| Compound | Space group | System | Method | Remark | Result |
|---|---|---|---|---|---|
| LiBaP (lithium barium phosphide) | No. 187 | Sc-for-Ba substitution, 1 in 8 | PBEsol | doubtful: the moment doesn't fit the electron count, so bands are partly filled on this k-mesh | total spin moment per cell 0.778 μ_B; highest spin moment of any atom 0.271 μ_B |
| TiO2(B) | C2/m | As substituting for O (site 2 of 4), 1 in 24 | r²SCAN | - | total spin moment per cell 1 μ_B |
| Fe2Pt9Zn | P4/mmm | neutral Pt-on-Zn antisite, 48-atom cell | r²SCAN | doubtful | total spin moment per cell 38.19 μ_B |
| orthorhombic LuLaO₃ | - | P-for-O substitution (4-fold site), 1 in 24 | r²SCAN | - | total spin moment per cell 1 μ_B; highest spin moment of any atom 0.478 μ_B |
| chalcopyrite InCuSe₂ | No. 122 | Ru-for-In substitution, 1 in 8 | HSE12s | - | total spin moment per cell 1 μ_B; highest spin moment of any atom 1.056 μ_B |
| Cs₂BaCd₂Se₄ (cesium barium cadmium selenide) | No. 12 | Sb-for-Se substitution (3-fold site), 1 in 12 | r²SCAN | - | total spin moment per cell 1 μ_B; highest spin moment of any atom 0.379 μ_B |
| y-Y₂Si₂O₇ | - | Sn-for-Y substitution, 1 in 8 | PBEsol | - | total spin moment per cell 1 μ_B; highest spin moment of any atom 0.212 μ_B |
| coesite (SiO₂) | - | Be-for-Si substitution (site 2 of 2), 1 in 8 | PBEsol | - | total spin moment per cell 2 μ_B; highest spin moment of any atom 0.349 μ_B |
| SbGaS₂Te | No. 9 | I-for-Te substitution, 1 in 6 | LDA | - | total spin moment per cell 1 μ_B; highest spin moment of any atom 0.578 μ_B |
| TiSi₇C₈ | No. 156 | N-for-C substitution (site 4 of 8), 12.5% N | r²SCAN | doubtful | total spin moment per cell 0.116 μ_B; highest spin moment of any atom 0.116 μ_B |
| ordered Cd₀.₂₅Hg₀.₂₅Zn₀.₅Se | No. 1 | neutral Hg vacancy defect, 32-atom cell | rMS-RPBEl | doubtful | total spin moment per cell 0.496 μ_B; highest spin moment of any atom 0.088 μ_B |
| Cs₃MnH₅ (cesium manganese hydride) | No. 140 | K-for-Cs substitution (8-fold site), 1 in 12 | LDA | - | total spin moment per cell 20 μ_B; highest spin moment of any atom 4.403 μ_B |
| TaNO | C2/m | Ir substituting for Ta (next to 3 N and 3 O), 1 in 12 | r²SCAN+rVV10 | - | total spin moment per cell 2 μ_B; highest spin moment of any atom 0.729 μ_B |
| TiVO₄ (titanium vanadium oxide) | No. 2 | P-for-O substitution (site 3 of 4), 1 in 24 | r²SCAN+rVV10 | - | total spin moment per cell 5 μ_B; highest spin moment of any atom 0.787 μ_B |
| ZnAg₂SiO₄ | No. 7 | Ni-for-Si substitution, 1 in 4 | Hartree-Fock | - | total spin moment per cell 4 μ_B; highest spin moment of any atom 2.517 μ_B |
| double perovskite Sr2AlTaO6 | Fm-3m | V substituting for Al, 1 in 4 | PBEsol | - | total spin moment per cell 2 μ_B; highest spin moment of any atom 1.323 μ_B |